First-principles data

With DFT (r2SCAN), we obtain for triclinic SnAgF6 [P-1] a largest site-resolved magnetic moment of 0.62 Bohr magnetons, a magnetisation μ0M of 0.00 T and a lowest energy among non-FM spin configurations, referenced to FM of -2 meV per magnetic atom.
Calculations on rhombohedral TiFeBiSrO6 [R3] with r2SCAN+U yield a bulk modulus K of 122 GPa.
With a learned potential, at 300 K with vibrations, on a structure that the potential relaxed and DFT didn't, we obtain for HfTa3C4 [Pm-3m] a volume at room temperature from a machine-learned potential including vibrational effects of 11.40 Å³/atom.
Calculations on hexagonal CrCsF4 [P-62m] with r2SCAN+U yield a volumetric mass density of 4.19 g cm⁻³ and an energy relative to competing phases of -23 meV/atom.
Calculations on trigonal CuYSeS [P3m1] with AFQMC on cohesion (against r2SCAN) yield a ΔE_coh (AFQMC − DFT) of 0.06 eV atom⁻¹.
Calculations on tetragonal LaNaO2 [I4_1/amd] with hybrid DFT (HSE06) yield a magnetic moment per atom of 0.00 μ_B/atom.
With DFT (r2SCAN), we obtain for the (01-14) surface of Cd2MnTe3 [P3m1] a surface formation energy of 0.31 J/m².
Calculations on NiS3O9 [Cc] with r2SCAN+U yield a shear modulus μ of 15 GPa and a Young's modulus of 39 GPa.
Calculations on YCl3 [C2/m] with r2SCAN+rVV10 yield a shear modulus μ of 6 GPa and a Young's modulus of 16 GPa.
Calculations on CdSO4 [F-43m] with DFT (r2SCAN) yield a heat of formation of -1.36 eV atom⁻¹. In experiments on CdSO4 (Pmn21), the formation enthalpy is -926.17 kJ/mol (298 K).
With DFT (r2SCAN), we obtain for rutile-type TaO2 a bulk modulus K of 274 GPa.
With r2SCAN+DMFT at 600 K, paramagnetic, we obtain for tetragonal NiBi2O6 [P4_2/mnm] (double counting: following, bands: r2scan, kelvin: 600) an energy gap from paramagnetic DMFT of 0.0 eV, a largest screened local moment along one axis from paramagnetic DMFT of 1.80 Bohr magnetons and a maximum root-mean-square z component of the instantaneous local moment in DMFT of 1.86 Bohr magnetons.
With r2SCAN+rVV10, we obtain for a (10-14) slab of rhombohedral TbRbO2 [R-3m] a surface formation energy of 0.75 J/m².
With DFT (r2SCAN), we obtain for Mn2CoGa [Fm-3m] a bulk modulus K of 127 GPa.
Calculations on trigonal AlBiTeO6 [P312] with DFT (r2SCAN) yield a shear modulus μ of 77 GPa and a Young's modulus of 199 GPa.
Calculations on a (110) slab of cubic Pt7Li [Fm-3m] with DFT (r2SCAN) yield a surface formation energy of 1.95 J/m².